compound  symmetry  system  theory  remark  result  experiment
Ce3SbTe2  P-3m1, No. 164  -  r2SCAN+rVV10  -  theoretical density 6.66 g/cm^3; decomposition energy (negative if stable) 13 meV per atom; atomization energy per atom 5.07 eV/atom; Fermi-level density of states 0.85 per eV per atom  -
LaBiTe (lanthanum bismuth telluride)  Pnma, No. 62  -  r2SCAN+rVV10  -  cell volume per atom 32.8 Å^3/atom  -
Y5Se5S2  C2/m, No. 12  -  r2SCAN+rVV10  -  formation energy -2.26 eV/atom  -
Sc2HfO5 (scandium hafnium oxide)  Cmc21, No. 36  -  r²SCAN  -  theoretical density 5.41 g/cm^3; decomposition energy (negative if stable) 18 meV per atom; atomization energy per atom 7.40 eV/atom  -
Sc3AlO6 (scandium aluminum oxide)  R-3, No. 148  -  r²SCAN  -  κL along a at room temperature (BTE, r2SCAN) 18.21 W/m-K; r2SCAN lattice thermal conductivity κL in the b direction at room temperature from the phonon Boltzmann equation 18.21 W/m-K; c-axis κ_lat at room temperature from first-principles Boltzmann transport (r²SCAN) 16.11 W/m-K; Λ50 at room temperature (phonon BTE, r2SCAN) 60.3 nm; κL (avg., isotopically pure, 300 K, r2SCAN-BTE) 17.52 W/m-K; τ_4ph⁻¹/τ_tot⁻¹ for heat-carrying modes (r2SCAN-BTE, T = 300 K) 2.2 %  -
GaAlO3  R-3  -  r²SCAN  -  cell volume per atom 9.1 Å^3/atom  -
monoclinic AlNbO4  -  -  r²SCAN  -  optical dielectric constant 3.90; min. optical phonon freq. (Γ point) 125 cm⁻¹; highest zone-centre phonon wavenumber with the longitudinal-optical (LO) correction 1041 cm⁻¹  -
ordered Bi2Te2.5S0.5  Cm, No. 8  -  r2SCAN+rVV10  without spin-orbit coupling  theoretical band-gap energy 0.67 eV  -
DyCl3 (dysprosium chloride)  Cmcm, No. 63  -  r2SCAN+rVV10  -  κL along a at room temperature (BTE, r2SCAN) 5.32 W/m-K; r2SCAN lattice thermal conductivity κL in the b direction at room temperature from the phonon Boltzmann equation 0.93 W/m-K; c-axis κ_lat at room temperature from first-principles Boltzmann transport (r²SCAN) 3.27 W/m-K; Λ50 at room temperature (phonon BTE, r2SCAN) 24.9 nm; κL (avg., isotopically pure, 300 K, r2SCAN-BTE) 3.20 W/m-K; τ_4ph⁻¹/τ_tot⁻¹ for heat-carrying modes (r2SCAN-BTE, T = 300 K) 6.7 %  -
La3Hg13  Amm2  -  r²SCAN  -  theoretical density 12.07 g/cm^3; decomposition energy (negative if stable) 22 meV per atom; atomization energy per atom 1.48 eV/atom; Fermi-level density of states 0.53 per eV per atom  -
NbW3Mo2 intermetallic  Imma, No. 74  -  r²SCAN  -  formation energy -0.06 eV/atom  -
Ag2ZnSnS4  I-42m  -  HSE  -  theoretical min. direct gap 1.40 eV; theoretical density 4.72 g/cm^3; decomposition energy (negative if stable) 19 meV per atom  Ag2ZnSnS4 (pirquitasite, I-4): density 4.822 g/cm³ (calculated from X-ray cell, X-ray diffraction)
Ti5NbC3 (titanium niobium carbide)  C2/m, No. 12  -  r2SCAN+rVV10  the magnetic order is undecided  total magnetic moment per atom 0.05 μB per atom  -
ZnInAlTe4 (zinc indium aluminum telluride)  P2/m, No. 10  -  HSE  -  theoretical min. direct gap 1.26 eV  -
Rb5Sb2As2  C2/m  -  r²SCAN  -  cell volume per atom 40.4 Å^3/atom  -
Pt5AgP  P4/mmm  -  r²SCAN  -  theoretical density 16.95 g/cm^3; decomposition energy (negative if stable) 26 meV per atom; Fermi-level density of states 0.73 per eV per atom  -
MgMn2SnO6 (magnesium manganese tin oxide)  R3, No. 146  -  r²SCAN  -  theoretical density 5.40 g/cm^3; decomposition energy (negative if stable) 55 meV per atom; atomization energy per atom 5.00 eV/atom  -
K2Mg2Be3F12 (potassium magnesium beryllium fluoride)  P213, No. 198  -  r²SCAN  -  total magnetic moment per atom 0.00 μB per atom  -
HgPb2Sb2  R-3m  -  r2SCAN+rVV10  -  G 12 GPa; Young's modulus 32 GPa  -
RhBO3  R-3c  -  r²SCAN  -  cell volume per atom 9.0 Å^3/atom  -
ZnBeO2 (zinc beryllium oxide)  I-42d, No. 122  -  HSEsol, of the electrons alone, at long wavelengths  -  birefringence magnitude 0.018; refr. index 1.851  -
spinel CuIn5S8  -  temperature: 300  r2SCAN+rVV10  -  c-axis κ_lat at room temperature from first-principles Boltzmann transport (r²SCAN) 4.26 W/m-K  -
TlHgO  C2/m  -  Boltzmann equation in the hybrid HSE06+D3  relaxed again to a volume 13% smaller than its try's  κph anisotropy ratio (max/min, 300 K, HSE06-BTE) 4.61; κC/(κP + κC) at room temperature (phonon BTE, HSE06) 5.00 %; phonon ⟨Γ/ω⟩ at room temperature (HSE06, BTE) 3.20 %; phonon thermal conductivity κph in the direction where it is lowest, from the Boltzmann equation with HSE06 at room temperature 0.90 W/m-K; HSE06 lattice thermal conductivity κ_lat at room temperature, averaged over x, y and z 2.22 W/m-K  -
NaHg7 intermetallic  Fm-3m, No. 225  -  r²SCAN  -  cell volume per atom 25.8 Å^3/atom  -